[PBE] ZrTa4C5(100) surface (C2/m), film thickness 18.3 Å: WF = 4.45 eV [expt.: Ta0.8Zr0.2C (alloy): work function = 4.01 eV (polycrystal, 1800 K, effective work function for A = 120 A/cm2/K2, vacuum hot-pressed, thermionic emission)]
[PBEsol] hafnium metal (Hf), (11-20) thin film, film thickness ~10 Å: WF = 3.23 eV
[PBE] hexagonal close-packed elemental lead(0001) surface, film thickness 11.7 Å: WF = 3.66 eV [expt.: Pb (Fm-3m): work function = 4 eV (approximate value)]
[PBE] gold (Au), (111) thin film, roughly 7 Å in thickness, outermost Au sites occupied by Pd: WF = 5.22 eV
[vdW-DF-cx] β-cobalt metal(001) surface, film thickness 14.0 Å: WF = 4.46 eV [expt.: Co (fcc, Fm-3m): work function = 5 eV]
[PBE] Mg2Sn2As3 (R3m), (11-20) surface, 6.1 Å film: WF = 4.26 eV
[PBE] platinum dibismuthide (PtBi2) (I4/mmm), (100) surface plane, film thickness 5.1 Å: WF = 4.03 eV
[LDA] PdNiSi2(100) surface (Pmn2_1), film thickness 5.1 Å: WF = 4.60 eV
[r2SCAN+rVV10] MgPb(100) surface (Pmma), film thickness 13.3 Å: WF = 3.83 eV
[PBEsol] HfTiC2 (P4/mmm), (110) surface, 4.5 Å film: WF = 3.51 eV
[rev-vdW-DF2] actinium (Ac), (110) thin film, roughly 10 Å in thickness, outermost Ac sites occupied by Pb: WF = 4.39 eV
[r²SCAN] ZrTi2N3(001) surface (Immm), film thickness 13.8 Å: WF = 3.19 eV
[PBEsol] half-Heusler ScAuSn(110) surface, film thickness 11.3 Å: WF = 4.21 eV
[PBE] Ta2VC3(010) surface (Immm), film thickness 6.5 Å: WF = 3.82 eV
[LDA] TiTaC2(110) surface (P4/mmm), film thickness 4.4 Å (remark: doubtful): WF = 3.83 eV
[PBEsol] W4Re(0001) surface (R-3m), film thickness 4.5 Å: WF = 3.96 eV
[PBE] CdNiSe2 (R3m), (11-20) surface, 6.1 Å film: WF = 4.99 eV
[PBE] L10 NiCu (P4/mmm), (110) surface, 10.5 Å film: WF = 4.65 eV
[PBEsol] tantalum monoboride (TaB) (Fm-3m), (001) surface plane, film thickness 13.8 Å: WF = 4.96 eV [expt.: TaB (Cmcm): work function = 2.89 eV]
[PBE+D3(BJ)] AuBiAsBr (R3m), isolated sheet, N = 3 layers (remark: doubtful): WF = 5.46 eV
[rev-vdW-DF2] B2CTe (R3m), isolated sheet, N = 2 layers (remark: doubtful): WF = 3.33 eV
[optB88-vdW] ZrCuSiAs(100) surface (P4/nmm), film thickness 7.3 Å: WF = 4.53 eV
[PBE] ordered W0.5Mo0.5Si2(100) surface (Cmmm), film thickness 4.6 Å: WF = 4.28 eV
[PBE+D3] CaN2 (I4/mmm), (100) surface, 7.2 Å film: WF = 2.53 eV
[PBEsol] HfZrNbN3(110) surface (I4mm), film thickness 6.7 Å: WF = 2.57 eV
[PBE] tungsten monophosphide (WP), (100) thin film, roughly 11 Å in thickness, outermost P sites occupied by Sb: WF = 4.65 eV
[PBE] NiCu3(11-20) surface (R-3m), film thickness 3.7 Å: WF = 4.29 eV
[PBE+D3(BJ)] copper (Cu), (001) thin film, roughly 7 Å in thickness, outermost Cu sites occupied by Sb: WF = 3.13 eV
[LDA] Rb3Bi (P63/mmc), (0001) surface, 5.8 Å film (remark: doubtful): WF = 2.39 eV
[r2SCAN+rVV10] HfTaC2(110) surface (P4/mmm), film thickness 11.3 Å: WF = 3.44 eV
[PBE] Li2IrGa (F-43m), (110) surface, 6.3 Å film: WF = 3.70 eV
[r2SCAN+SOC] HfTa2C3(001) surface (I4/mmm), film thickness 6.7 Å: WF = 3.48 eV